Computed values

Q: What does r²SCAN+rVV10 give for amorphous 63.9Ta2O5–27.9HfO2–8.2SiO2 (mol%) (remark: a learned potential made the glass; this method failed its lab check; its conductivities tend to be low)?
A: The Allen-Feldman thermal conductivity at 300 K is 0.693 W/(m K) and the α(300 K) is 0.302 mm²/s.

Q: What does r²SCAN+rVV10 give for amorphous Ge26Sn5Se69 (remark: a learned potential made the glass; this method failed its lab check; its conductivities tend to be low)?
A: The Allen-Feldman thermal conductivity at 300 K is 0.146 W/(m K) and the α(300 K) is 0.114 mm²/s.